crystal; symmetry; case; theory; remark; result
CdIn2GeO6; #148; -; DFT-PBEsol; doubtful; "mean clamped-ion dielectric constant 5.096; direction-averaged lattice contribution to the thermal conductivity at room temperature 5.665 W/mK; lattice contribution to the thermal conductivity normal to the c axis at room temperature 5.845 W/mK; phonon thermal conductivity along the c-axis at room temperature 5.306 W/mK; κl,avg (300 K, no isotope scattering) 5.693 W/mK; direction-averaged n(0) 2.257"
Cd3Zn4S7; R3m; -; HSEsol+SOC; -; theoretical minimum direct band gap 2.350 eV
ZrTiGe; #189; -; DFT-r2SCAN; -; mean atomic volume 18 Å3/atom
TiRh2Al3; #123; ε_biax = -0.75% in the (001) plane; DFT-PBEsol; -; lowest zone-center optical phonon frequency (negative if imaginary) 117.1 cm-1